Simulation summary

hydroxylated monoclinic ZrO2(-111), with 4.5 bridging OH per nm², surface Zr atom (bonded to 6 O, and to Cl of the adsorbate; 1.6 Å below the adsorbate-free surface's top heavy atom; one of 2 alike) beside the adsorbed product of the step O-H* + TiCl4 → O-TiCl3* + HCl, coverage 0.75 per nm² by r2SCAN ΔSCF on r2SCAN+rVV10 geometries (remark: its lab check passed, but had no case like this; its calibration, in a metal, may not carry over; the product may have lower forms; less sure for a transition metal in a compound) => core-level Zr 3d5/2 binding energy (from the vacuum level of the adsorbate-free surface, calibrated to one measured line) 186.16 eV